DFT results

| formula | space group | system | method | remark | result |
|---|---|---|---|---|---|
| gas-phase reaction MoO2HCl → MoO2 + HCl | - | - | PBE0-D3(BJ) | - | magnitude of the transition state's imaginary frequency 499 cm-1; Mo-H distance in the transition state (breaking bond) 2.482 Å; Mo-Cl distance in the transition state (breaking bond) 2.539 Å; Cl-H distance in the transition state (forming bond) 1.320 Å |
| tetragonal (P42/nmc) HfO2 with Al on 6.25% of the cation sites, Ce on 3.12% of the cation sites and compensating vacancies on 1.56% of the O sites | - | stress-free, one quasi-random Hf29Al2CeO63 cell | DFT-PBEsol | not checked against measurements; the tetragonal cell is distorted, and is tetragonal only on average | shortest edge of the pseudocubic cell 5.052 Å; middle edge of the pseudocubic cell 5.072 Å; longest edge of the pseudocubic cell 5.178 Å |
| alpha-SnO | P4/nmm | H_O center | DD-RSH-CAM | - | distance from the H atom to its nearest neighbour, Sn (charge +1) 2.22 Å; displacement of the H atom from the lattice site (charge +1) 0.08 Å |
| amorphous In-Ga-Zn oxide (In:Ga:Zn = 5:1:6) | - | O atom (of those within 4 Å) whose 1s level changes most at an O vacancy (charge 0) | r²SCAN with a full core hole | such values missed their lab check; a learned potential made the glass; some sites may ionize in a larger cell; some sites include a lasting rearrangement of the glass | centroid of the O K-edge absorption (over 528 to 548 eV, with 1 eV broadening, calibrated to ZnO's measured peak, highest of 15 sites) 538.81 eV; scatter (1σ) of the centroid of the O K-edge absorption (over 15 sites) 0.23 eV; shift of the onset of the O K-edge absorption (relative to the same atom without the defect, mean over 15 sites) -0.14 eV; shift of the onset of the O K-edge absorption (relative to the same atom without the defect, lowest of 15 sites) -0.50 eV; shift of the onset of the O K-edge absorption (relative to the same atom without the defect, highest of 15 sites) 0.51 eV; scatter (1σ) of the shift of the onset of the O K-edge absorption (over 15 sites) 0.32 eV |
| one Li atom on free-standing monolayer graphene with a single C vacancy at 2% biaxial stretching | - | - | RPBE on r²SCAN+rVV10 geometries | the same calculation in r2SCAN+rVV10 missed its lab check | binding energy (at its deepest site, against the free atom, positive if bound) 2.65 eV; energy relative to the free atom (at the transition state for passing through) -0.21 eV |
| isolated system of one neutral krypton atom and one neutral cadmium atom | - | lowest unrestricted SCF solution located | scalar-relativistic r²SCAN | - | expectation value of S² (3.5 Å apart) 0.00 |
| near-interface regular Si-Si bond in Si4O5N2 on Si(001) | - | 1.0 Å into the Si from interface 1, total charge +1, reaction: among the atoms of Si-H-Si, a step that breaks Si-H and Si-H and forms Si-Si and O-H | DFT-r2SCAN | one path at one site in one model; a more direct path may be much lower; the products have a lower arrangement; not checked against measurements | reverse barrier 0.56 eV |
| non-crystalline Al3O3N | - | one Ar atom, site of lowest insertion energy in one supercell, nearest atom of the unperturbed glass 2.08 Å from its center, tightest contact Ar–Al 2.39 Å, thermal motion neglected | r²SCAN+rVV10 | a learned potential made the glass | Bader charge of Ar -0.08 e; largest displacement of an atom of the glass 0.46 Å; strain energy of the glass 0.62 eV |
| gas-phase dissociative electron attachment e⁻ + GaMe2Br → GaMe2 + Br⁻ | - | - | B2GP-PLYP-D3(BJ)//ωB97X-D3(BJ) | not checked against measurements | thermochemical threshold energy at 0 K 0.90 eV |
| amorphous Ga-Zn oxide (Ga:Zn = 1:1) | - | O vacancy holding one H (charge 0; as H on metal; the missing O was bonded to 2 Ga and 1 Zn; nearest metals Ga at 1.9 Å, Ga at 1.9 Å, Zn at 2.0 Å, Ga at 3.6 Å and Ga at 3.6 Å) | LAK on r²SCAN geometries | not checked against measurements; a learned potential made the glass; it may ionize in a larger cell; this form is never the stable one in HSE06 | standard deviation of the whole ESR pattern from In, Ga and H hyperfine splittings 148.9 mT; standard deviation of the whole ESR pattern from In, Ga and H hyperfine splittings (without the nucleus that adds most) 22.0 mT; participation ratio of the spin (as a share of a cell of about 160 atoms) 0.028 |
| substitutional Ti on the Se site in freestanding 2H-WSe2 monolayer | - | - | DFT-HSE06 | such sites, shapes and spins missed their lab check | net spin moment (charge -1) 1 μB; distance from the Ti atom to its nearest neighbour, W (charge -1) 2.68 Å; Bader charge of the Ti atom (charge -1) 1.08 e |
| Ir(111) with a quarter monolayer of O adsorbed at fcc hollows in a (2×2) pattern | - | B atom (in B2H4; bonded to 2 H and B, and to O and Ir of the surface) of reacted B2H6 (split into B2H4 (on Ir and O) and 2 × H (on Ir)), adsorbate coverage of 0.98 per nm² | PBEsol ΔSCF on r²SCAN+rVV10 geometries | its lab check passed, but had no case like this; other products may be lower | core-level B 1s binding energy (from the Fermi level, calibrated to one measured line) 190.13 eV |